DFT results

Calculations on KYGeS4 (space group P2_1) (temperature: 300, mass of: K, mass: 1.0) with Boltzmann equation in r2SCAN, with K's mass set to 1 yield a relative coherence contribution to the lattice thermal conductivity at 300 K (BTE, r2SCAN, one element's mass changed) of 6.09 %, a four-phonon contribution to the total scattering rate of heat-carrying phonons at 300 K with one element's mass modified (BTE, r2SCAN) of 9.1 %, a Λ_50 at 300 K (phonon BTE, r2SCAN, mass of one element changed) of 34.0 nm, an a-axis lattice thermal conductivity κ_lat at 300 K with mass substitution on one element (r2SCAN, phonon BTE) of 3.26 W/m·K, a r2SCAN lattice thermal conductivity κ_lat in the b direction at 300 K from the Boltzmann transport equation with one element's mass altered of 2.47 W/m·K and a lattice thermal conductivity along the c axis at 300 K (BTE, r2SCAN, one element's mass modified) of 1.13 W/m·K. With DFT (PBEsol), we obtain for Mg6GaGe2 (space group Immm) a calculated electronic band gap of 0.00 eV. With rev-vdW-DF2, we obtain for titanium oxybromide (TiOBr) (space group Pmmn) a total magnetic moment per atom of 0.00 Bohr magnetons per atom. With r2SCAN meta-GGA, we obtain for Ca2Al3Sn (space group R-3m) a B_0 of 55 GPa. Calculations on Nb3BeC(023) surface (space group Cmcm) with r2SCAN meta-GGA yield a work function φ of 4.49 eV. With HSE06+D3, we obtain for RbInTe2 (space group I4/mcm) a volume per atom of 33.7 Å3/atom. With r2SCAN+rVV10, we obtain for Mg3ZnS4 (space group Pmn2_1) a calculated electronic band gap of 3.74 eV. Calculations on antiperovskite La3InO with r2SCAN meta-GGA yield a total magnetic moment per atom of 0.00 Bohr magnetons per atom. Calculations on Mo3Mn3B4 (space group Amm2) with r2SCAN meta-GGA (remark: the magnetic order is undecided) yield a largest atomic magnetic moment of 2.48 μB, a magnetisation μ_0M of 0.00 T, an abs(P(E_F)) of 0.00 % and an energetic preference for ferromagnetism over the lowest-lying alternative ordering of -1 meV per magnetic atom. Calculations on CuIn2Se3I (space group Cm) with HSE06 hybrid DFT yield a calculated minimum direct band gap of 1.25 eV. Calculations on RbCuBr2 (space group C2/c) (donors: 10, acceptors: 10, bias: 0.3) with HSE06 with spin-orbit coupling, on the junction's k-mesh yield a calculated bandgap of the junction crystal including SOC of 3.50 eV. With HSE06 hybrid DFT, we obtain for half-Heusler TiPtSn (space group F-43m) a total magnetic moment per atom of 0.00 Bohr magnetons per atom.